DFT results

NbWTe4 in No. 164
functional: HISS
remark: doubtful: a reported test of magnetic order or of stability may not show what is said of it
N(E) within ~0.4 eV of E_F: 0.354 states/eV per atom

NbMo2(10-10) surface in No. 164, 15.5-Å-thick slab
functional: DFT (r2SCAN)
N(E) within ~0.2 eV of E_F: 0.649 states/eV per atom

strontium triarsenide in No. 12
functional: optB88-vdW
N(E) within ~0.4 eV of E_F: 0.125 states/eV per atom

tantalum dioxide(110) surface in No. 88, 3.4-Å-thick slab
functional: DFT (PBEsol)
work function: 5.4 eV

Sc2PdZn6 in No. 12
functional: hybrid DFT (HSE06)
computed E_gap: 0.0 eV

Pb3Zr2TiO9 in No. 38, Sb-on-Zr substitution (Sb_Zr), 1 of 4 replaced
functional: DFT (PBEsol)
computed maximum bandgap in the neighbourhood of the Fermi energy: 2.067 eV
computed E_LUMO − E_HOMO: 0.000 eV

CaV2B6 in Immm
functional: DFT (r2SCAN)
Θ_D (elastic): 1022 K

AgCu4Al2, (100)-cut slab, ~8 Å thick, indexed on the ordered crystal's axes
functional: optB88-vdW
work function: 4.4 eV